compound, symmetry, system, functional, result, experiment
PbF3, P42/mcm, -, r²SCAN, density 6.91 g cm⁻³; E_coh per atom 3.66 eV per atom, -
MoMnP, P-62m, -, "PBEsol, at 300 K with vibrations", V(300 K) from PBEsol including phonons 12.13 Å3/atom, -
Y2Mn3Cu, R-3m, -, r²SCAN+rVV10, calculated E_gap 0.00 eV, -
VTiN, Pnma, -, r²SCAN, ΔHf -1.29 eV per atom, -
V4SeS8I4, P4/nmm, "double counting: following, kelvin: 600", PBEsol+DMFT at 600 K, magnetic-ion share of the DMFT DOS at the gap edge where that share is smaller (0 if gapless or if a wide band sets the gap) 0.0 %, -
RbV2HSe2, P4/mmm, -, r²SCAN, density 4.77 g cm⁻³; E_coh per atom 3.92 eV per atom, -
NaBe2BO3Cl2, R32, -, r²SCAN+rVV10, volume 14.7 Å3/atom, -
epsilon-TiH2, I4/mmm, -, HSE06, calculated E_gap 0.00 eV, "TiH2 (phase not stated): band gap 0 eV (a metal, no gap)"
Rh2YGe2 (001), I4/mmm, -, r²SCAN, surface energy γ 1.29 J/m², -
NiPrTeO6, C2, -, r²SCAN, volume 13.0 Å3/atom, -
FeCo2O3F, C2/m, -, r²SCAN+U+rVV10, magnetic moment 0.71 μ_B/atom, -
Mn2PrO5, Pbam, -, r²SCAN+U, density 5.80 g cm⁻³; E_hull (compound itself excluded from the hull) -71 meV/atom, density 5.9 g/cm³ (X-ray)